Calculated properties

Formula	Case	Method	Remark	Result
amorphous oxide of Ga and Zn in the atomic ratio 1:2	Zn atom (bonded to 4 O; 3.62 Å from the defect) at interstitial H (charge -1; as a hydroxyl; nearest metals Ga at 2.3 Å, Zn at 2.4 Å, Ga at 2.6 Å, Ga at 2.7 Å and Zn at 2.8 Å)	HSE06 on r2SCAN geometries	such values missed their lab check; a learned potential made the glass; it may ionize in a larger cell; metals trap two of the electrons, and in HSE06 such forms are almost never as stable as charge +1	quadrupole coupling C_Q of ⁶⁷Zn 16.2 MHz
amorphous oxide of In and Zn in the atomic ratio 1:2	Zn atom (bonded to 5 O; 3.60 Å from the defect) at interstitial H (charge +1; as a hydroxyl; nearest metals Zn at 2.5 Å, Zn at 2.5 Å, Zn at 2.7 Å, Zn at 2.7 Å and In at 2.8 Å)	HSE06 on r2SCAN geometries	such values missed their lab check; a learned potential made the glass	quadrupole coupling C_Q of ⁶⁷Zn -13.7 MHz
a-In–Ga–Zn–O with cation ratio In:Ga:Zn = 1:1:2	Zn atom (bonded to 5 O; to 4 O without the defect; 2.62 Å from the defect) at interstitial H (charge -1; as a hydroxyl; nearest metals Zn at 2.5 Å, Zn at 2.6 Å, Zn at 2.6 Å, Zn at 2.6 Å and In at 2.7 Å)	HSE06 on r2SCAN geometries	such values missed their lab check; a learned potential made the glass; it may ionize in a larger cell; metals trap two of the electrons, and in HSE06 such forms are almost never as stable as charge +1; includes a lasting rearrangement of the glass	quadrupole coupling C_Q of ⁶⁷Zn 16.8 MHz
a-In–Ga–Zn–O with cation ratio In:Ga:Zn = 2:1:3	Zn atom (bonded to 4 O; 3.91 Å from the defect) at interstitial H (charge -1; as H on metal; nearest metals Zn at 1.6 Å, In at 1.9 Å, In at 3.1 Å, In at 3.3 Å and Zn at 3.5 Å)	r2SCAN	such values missed their lab check; a learned potential made the glass; usually not the lowest form at this charge	quadrupole coupling C_Q of ⁶⁷Zn 22.1 MHz; field-gradient asymmetry η 0.30
amorphous phase of InGaZnO₄ (3 K/ps quench)	Zn atom (bonded to 4 O; to 5 O without the defect; 2.33 Å from the defect) at an O vacancy (charge 0; the missing O was bonded to 2 In and 2 Zn; nearest metals In at 1.9 Å, In at 1.9 Å, Zn at 2.2 Å, Zn at 2.3 Å and Ga at 3.4 Å)	r2SCAN	such values missed their lab check; a learned potential made the glass	quadrupole coupling C_Q of ⁶⁷Zn 31.1 MHz; field-gradient asymmetry η 0.16
amorphous oxide of Ga and Zn in the atomic ratio 1:1	Zn atom (with a share of the trapped electrons; neighbours O at 1.95 and 2.10 Å; nearest metal Zn at 2.48 Å; 1.43 Å from the defect) at an O vacancy (charge 0; the missing O was bonded to 1 Ga and 3 Zn; nearest metals Zn at 1.4 Å, Zn at 1.8 Å, Zn at 2.1 Å, Ga at 2.2 Å and Ga at 3.5 Å)	LAK on r2SCAN geometries	such values missed their lab check; a learned potential made the glass; the sign means little, as η is near 1	quadrupole coupling C_Q of ⁶⁷Zn 30.6 MHz; field-gradient asymmetry η 0.99
a-In–Ga–Zn–O with cation ratio In:Ga:Zn = 1:3:6	Zn atom (bonded to 4 O; 3.85 Å from the defect) at interstitial H (charge +1; as a hydroxyl; nearest metals Zn at 2.5 Å, Zn at 2.5 Å, Zn at 2.6 Å, Ga at 3.1 Å and In at 3.6 Å)	LAK on r2SCAN geometries	such values missed their lab check; a learned potential made the glass; includes a lasting rearrangement of the glass	quadrupole coupling C_Q of ⁶⁷Zn 21.8 MHz
amorphous oxide of In and Zn in the atomic ratio 1:3	Zn atom (bonded to 5 O; 3.96 Å from the defect) at interstitial H (charge +1; as a hydroxyl; nearest metals Zn at 2.4 Å, Zn at 2.4 Å, Zn at 2.5 Å, Zn at 2.5 Å and In at 3.0 Å)	LAK on r2SCAN geometries	such values missed their lab check; a learned potential made the glass; includes a lasting rearrangement of the glass	quadrupole coupling C_Q of ⁶⁷Zn 28.5 MHz
amorphous In-Ga-Zn oxide (In:Ga:Zn = 1:4:1)	Zn atom (bonded to 4 O; 3.93 Å from the defect) at an O vacancy (charge 0; the missing O was bonded to 2 Ga and 1 Zn; nearest metals Ga at 1.5 Å, Ga at 1.6 Å, Zn at 2.2 Å, Zn at 3.6 Å and Zn at 3.6 Å)	LAK on r2SCAN geometries	such values missed their lab check; a learned potential made the glass; the sign means little, as η is near 1	quadrupole coupling C_Q of ⁶⁷Zn -15.2 MHz
amorphous In-Zn oxide (In:Zn = 1:5)	Zn atom (bonded to 4 O at 1.90 to 2.12 Å), defect-free, quenched sample 6	r2SCAN	such values missed their lab check; a learned potential made the glass	quadrupole coupling C_Q of ⁶⁷Zn -25.0 MHz; field-gradient asymmetry η 0.59
a-In–Ga–Zn–O with cation ratio In:Ga:Zn = 2:1:2	Zn atom (bonded to 4 O; 3.11 Å from the defect) at an O vacancy holding two H (charge +2; as one H on metal and a hydroxyl; the missing O was bonded to 1 In, 1 Ga and 1 Zn; nearest metals Ga at 1.7 Å, In at 2.3 Å, Zn at 2.4 Å, In at 3.3 Å and Zn at 3.4 Å)	r2SCAN	such values missed their lab check; a learned potential made the glass	quadrupole coupling C_Q of ⁶⁷Zn 21.2 MHz; field-gradient asymmetry η 0.49
amorphous oxide of Ga and Zn in the atomic ratio 1:5	Zn atom (bonded to 3 O and 1 H; to 4 O without the defect; 1.73 Å from the defect) at an O vacancy holding two H (charge +2; as one H on metal and a hydroxyl; the missing O was bonded to 1 Ga and 3 Zn; nearest metals Ga at 1.7 Å, Zn at 2.1 Å, Zn at 2.1 Å, Zn at 2.3 Å and Zn at 3.4 Å)	r2SCAN	such values missed their lab check; a learned potential made the glass	quadrupole coupling C_Q of ⁶⁷Zn -18.0 MHz; field-gradient asymmetry η 0.65